With optB86b-vdW, we obtain for TiVC (I4$_1$md) a formation energy of -0.57 eV/atom.
With PET-OMat-S (machine-learned potential), we obtain for CaTiNbIr$_2$ (I$\bar{4}$m2) a formation energy of -0.59 eV/atom.
Calculations on Sc$_3$SbBi$_2$ (P$\bar{3}$m1) with DFT (PBEsol) yield a formation energy of -0.81 eV/atom.
Calculations on Cd$_4$SSe$_2$Te (Amm2) with PET-OMAD-S (machine-learned potential) yield a formation energy of -0.51 eV/atom.